{"compound": "Sn3C5", "space_group": "P-43m", "method": "PBEsol", "formation energy [eV per atom]": 1.13}
{"compound": "hexagonal Co9RhIr2", "space_group": "P-62m, hexagonal", "method": "revPBE", "formation energy [eV per atom]": 0.04}
{"compound": "layered perovskite TiLaKO4", "method": "r2SCAN", "formation energy [eV per atom]": -3.27}
{"compound": "monoclinic VAlTe4", "space_group": "P2/m, monoclinic", "system": "atomically thin sheet, thickness 1 layer", "method": "PBE+D3(BJ)", "formation energy [eV per atom]": -0.11}
{"compound": "hexagonal WP", "space_group": "P-6m2, hexagonal", "method": "PBE", "remark": "doubtful: it includes the strain energy of another functional's geometry", "formation energy [eV per atom]": -0.39}
{"compound": "hexagonal AgBaAs", "space_group": "P63/mmc, hexagonal", "method": "PET-MAD-S 1.6 (machine-learned potential)", "formation energy [eV per atom]": -0.96}
{"compound": "rhombohedral ZrGe2Si3N8", "space_group": "R-3m, rhombohedral", "method": "PBEsol", "formation energy [eV per atom]": -0.75}
{"compound": "orthorhombic ZnFe3Na4As4", "space_group": "Pmm2, orthorhombic", "method": "PBE", "formation energy [eV per atom]": -0.26}